{"formula": "clean tungsten (110) surface", "case": "reaction Mo(cht)(CO)3 → Mo(cht)(CO)2* + CO* (Mo(cht)(CO)3 = tricarbonyl(cycloheptatriene)molybdenum) at a full inhibitor layer of acetylacetone (enol) (bound by Hacac → C5H7O2* + ½ H2; 2.7 per nm²), 1.48 nm² cell, gas at 10 Pa", "xc": "transition-state theory on r2SCAN+rVV10", "remark": "not checked against measurements; from a constrained structure, not a true saddle; other bonds change too; the top may be a constrained point on the way into the layer; with estimated vibrations", "Arrhenius activation energy E_a with the adsorbed state as initial state, T = 250 °C [eV]": 1.66, "log10 A (s⁻¹), reaction from the adsorbed state, 250 °C": 9.4, "log10 of the surface reaction rate constant relative to the adsorbed state, k in s⁻¹, T = 250 °C": -6.6, "log10(k_−1/s⁻¹) for the reverse step at 250 °C": -6.0, "log10 of the reaction probability at 250 °C": -19.3}
{"formula": "gas-phase dissociative ionization e⁻ + HfCl3(NEtMe) → HfCl2(NEtMe)⁺ (rearranged) + Cl + 2 e⁻", "xc": "PBE0-D3(BJ)//ωB97X-D3(BJ)", "remark": "not checked against measurements", "0 K thermochemical threshold energy [eV]": 11.66}
{"formula": "Al5W", "sg": "P6322", "case": "0.2 at.% excess W", "xc": "RPBE + transition-state theory with r2SCAN vibrations", "remark": "the same calculation in r2SCAN missed its lab check on diffusion in compounds; a lower path may exist", "activation energy for net-transport (non-tracer) diffusion of W along the c axis at 300 °C [eV]": 2.90, "log10 of the mass-transport (non-tracer) diffusion coefficient of W along the c axis in cm²/s at 100 °C": -42.8, "log10 of the mass-transport (non-tracer) diffusion coefficient of W along the c axis in cm²/s at 300 °C": -29.1, "log10 of the mass-transport (non-tracer) diffusion coefficient of W along the c axis in cm²/s at 400 °C": -25.3}
{"formula": "trimethylaluminium on clean GaN(10-10)", "case": "coverage 1.01 per nm², intact", "xc": "rev-vdW-DF2//r2SCAN+rVV10", "remark": "not checked against measurements; partly dissociated, with a bond stretched by over 18%; counts from the monomer, though the vapour can be largely dimers; at best metastable, as a reacted form is lower in r2SCAN+rVV10", "E_ads (negative for stable adsorption) [eV]": -2.15}
{"formula": "[In(C3H4N2)(OH)(H2O)4]²⁺ complex in water", "case": "octahedral, singlet, ligand bound by 1 ring N, protonated at ring N; ligand, in any protonation state: pyrazole", "xc": "B3LYP-D4/C-PCM with no outer waters", "highest ν_harm [cm^-1]": 3803}
{"formula": "ZrO2 in the tetragonal P42/nmc phase with 3.12% carbon substitution on the cation sublattice", "case": "stress-free, one quasi-random Zr31CO64 cell", "xc": "DFT-r2SCAN", "remark": "not checked against measurements; the tetragonal cell is distorted, and is tetragonal only on average", "calculated band gap E_g (counting any defect levels) [eV]": 4.49}
{"formula": "amorphous InZnO_x (In/Zn = 5/1)", "case": "O atom (bonded to 3 In and 1 Zn; 2.71 Å from the defect) at an O vacancy holding two H (charge 0; as two H on metals; the missing O was bonded to 3 In; nearest metals In at 2.0 Å, In at 2.1 Å, In at 2.3 Å, In at 2.8 Å and In at 3.3 Å)", "xc": "DFT-r2SCAN", "remark": "not checked against measurements; a learned potential made the glass; with the core hole its sign may differ", "initial-state chemical shift of the O 1s binding energy from its mean in the defect-free film [eV]": 0.47, "O 1s BE shift (initial state only, same atom, defective minus pristine) [eV]": 0.16}
{"formula": "gas-phase reaction Fe(dmbd)(CO)3 → Fe(CO)3 + dmbd", "case": "dmbd: 2,3-dimethylbutadiene", "xc": "a collision-limit estimate on r2SCAN-D4//PBE0-D3(BJ)", "remark": "not checked against measurements", "upper-bound log10 k(p→∞) at 200 °C, with k in s⁻¹": -8.3, "upper-bound log10 k(p→∞) at 300 °C, with k in s⁻¹": -3.2, "upper-bound log10 k(p→∞) at 400 °C, with k in s⁻¹": 0.4}